{"formula": "Rb4RuO4", "sg": "C2/m", "case": "+2.25% shear deformation between [100] and [010]", "xc": "HSE06", "largest spin moment on one atom [μB]": 1.143, "energy relative to the unstrained cell [meV/atom]": 0.229, "shear stress [GPa]": 0.150}
{"formula": "SbF3", "sg": "Ama2", "case": "under 0.5 GPa", "xc": "PET-OMAD-S+D3(BJ) (machine-learned potential)", "remark": "without LO-TO splitting", "top optical phonon [cm⁻¹]": 535}